Crystal; Space group; Theory; Result
NaAgLiRhH6; F-43m; LDA; electron effective mass 0.83 m_e
Bi2AsN; P4/mmm; optB88-vdW; calculated band gap 0.00 eV
ordered Sc0.5Al0.5N; P-4m2; TASK; calculated smallest valence-to-conduction band gap at the same k-point 4.048 eV
CaSnCl4; C2/m; r2SCAN+rVV10; volume per atom 28.6 Å3/atom